r2SCAN predicts that Ti2NdKO6 (P4/mmm) has an enthalpy of formation of -3.25 eV per atom.
r2SCAN gives Al4Ni3Co2 (I4/mmm) (remark: the magnetic order is undecided) a largest site-resolved magnetic moment of 1.72 μ_B, a μ0M of 0.35 T, a magnitude of the spin polarization at the Fermi level of 33 % and a lowest energy among non-FM spin configurations, referenced to FM of 1 meV per magnetic atom.
r2SCAN predicts that Au3Sc2 (I4/mmm) has a cell volume per atom of 18.8 Å³ per atom.
VASP (PBEsol with hybrid band edges) predicts that SnS doped to 10^20.3 cm⁻³ with sodium and grown at 700 °C with the anion chemical potential a fraction 1 of the way from the anion-poor to the anion-rich limit has a log₁₀ of the hole density in cm⁻³ of 20.31, an acceptor ionization energy of 0.00140 eV, a base-10 logarithm of the equilibrium solubility in cm⁻³ of 20.55 and a supersaturation Δμ of -0.135 eV.
Our DFT code (PBE) gives Cu Σ5(210) grain boundary with two B atoms a specific grain-boundary energy of -0.500 J/m2, an energy change on solute segregation of -1.27 eV per solute and a GB excess volume of 0.556 Å.
vdW-DF-cx gives WTl2Se4 (C222) a density ρ of 7.38 g/cm^3 and an energy relative to competing phases of 147 meV/atom.
r2SCAN+rVV10 gives PbVO3Br (Pca21) a magnetization M of 0.00 μ_B/atom.
the learned potential PET-MAD, at its own relaxed structure and not DFT's predicts that La2BaC6 (Fmmm) has a MLIP-relaxed volume of 19.27 Å³ per atom, a MLIP formation energy (MLIP-relaxed structures) of -0.265 eV per atom and a formation energy with respect to competing phases, with relaxations and energies from the same ML interatomic potential of -6 meV/atom.
HSE (33% exact exchange) defect energies in mass action predicts that GaAs doped to 10^19.3 cm⁻³ with beryllium and grown at 750 °C with the anion chemical potential a fraction 0.6 of the way from the anion-poor to the anion-rich limit has a log₁₀ of the hole density in cm⁻³ of 19.30, a log10 of the compensating charge density in cm⁻³ of 14.97, a base-10 logarithm of the equilibrium solubility in cm⁻³ of 19.86 and a supersaturation Δμ of -0.241 eV.
r2SCAN predicts that Sc4Ra5O11 (Cc) has a magnetization M of 0.00 μ_B/atom.
PBE gives ReMo3Zr2 (R-3m) an enthalpy of formation of -0.21 eV per atom.
PET-MAD, by classical dynamics gives Ti2CaSrO6 (Pmc21) (element: O, temperature: 1200, vacancies: 2) a log₁₀ D*(O) (value or upper bound, 1200 K, 2% O vacancies, uMLIP MD) of -6.52 cm²/s, a log₁₀ of the MD-simulated 1200 K O ionic conductivity σ (O vacancy fraction 2%, universal MLIP, may be an upper limit) of -0.95 S/cm and an Arrhenius barrier E_act for O diffusion at a vacancy fraction of 2% on O sites, by MD with a universal ML force field of 0.48 eV.
Our DFT code (r2SCAN) gives CdTe–CdSe mixed crystal with 20% CdSe and As impurities at a density of 10^17.3 cm⁻³ (growth conditions: 600 °C, anion share 0.5) a log₁₀ of the hole density in cm⁻³ of 17.06, an acceptor ionization energy of 0.103 eV, a base-10 logarithm of the equilibrium solubility in cm⁻³ of 18.36 and a supersaturation Δμ of -0.338 eV.
r2SCAN+rVV10 predicts that Zn8Cs2O9 (R-3m) has a cell volume per atom of 15.3 Å³ per atom.
r2SCAN gives the (13-1) face of CuPtPd (C2/m) a workfunction of 5.25 eV.
r2SCAN predicts that GaNb2Zr3Si3 (P63/mcm) has a density ρ of 6.53 g/cm^3, an E_coh of 5.97 eV per atom and a Fermi-level density of states of 0.261 per eV per atom.
VASP (mBJ) gives a doped Ga4AsP3 layer (d = 1.7 µm, N = 1·10¹⁵ cm⁻³) a reverse breakdown voltage VBR of 82.4 V, an electron ionisation threshold energy of 3.42 eV and an electron vd at breakdown of 0.627 10⁷ cm/s.
r2SCAN predicts that Mo6ScS8 (P-1) has an enthalpy of formation of -1.02 eV per atom.
r2SCAN+rVV10 predicts that alpha-PbCsCl3 has an enthalpy of formation of -1.81 eV per atom.
HSE06 defect energies with mass action gives WS2 doped to 10^20.5 cm⁻³ with niobium and grown at 1100 °C with the anion chemical potential a fraction 0.9 of the way from the anion-poor to the anion-rich limit a log₁₀ of the hole density in cm⁻³ of 20.50 and a supersaturation Δμ of -0.134 eV.
PBE predicts that the (101) surface of LaIrAl (Pnma) has a workfunction of 2.81 eV.
Our DFT code (PBEsol) gives GaN: GaN with 2 C and 1 Si added, and 1 Ga and 1 N removed, in charge state +2, structure 6293ea an energy relative to the initial configuration of -0.64 eV.
r2SCAN predicts that the (201) surface of Th3Si2 (P4/mbm) has a surface energy γ of 1.31 J/m2.
PBE gives BaAuSn3 (I4mm) an enthalpy of formation of -0.53 eV per atom.
rev-vdW-DF2 predicts that ThPI (R-3m) has a cell volume per atom of 34.0 Å³ per atom.
PET-MAD, on a structure that it relaxed and DFT didn't gives the (10-14) surface of ZrTiC2 (R-3m) a ΔE_ads of C* (MLFF energy, MLFF-optimised geometry) of 1.34 eV.
VASP (PBE) predicts that Sb incorporated in Si(001) at ε = +3.5% under H exposure with Δμ(H) = −0.47 eV has a γ_surf of 0.724 J/m2, a chemical potential at which the surface clears of -0.959 eV, an average surface stress of 0.273 N/m, a distance in chemical potential to a phase boundary of 0.30 eV and a segregation energy ΔE_seg of -1.11 eV.
r2SCAN+rVV10 predicts that the (101) face of TcCuO4 (I-4) (remark: may be polar) has a surface energy γ of 0.40 J/m2.
r2SCAN gives BaSnP2O8 (C2/m) a magnetization M of 0.00 μ_B/atom.
r2SCAN+D4 gives ZrNF (R-3m) a magnetization M of 0.00 μ_B/atom.
r2SCAN predicts that Al7Ga9O24 (P1) has a magnetization M of 0.00 μ_B/atom.
PBE gives the (001) face of Co2SrGe2 (I4/mmm) (no spin) a surface energy γ of 0.93 J/m2.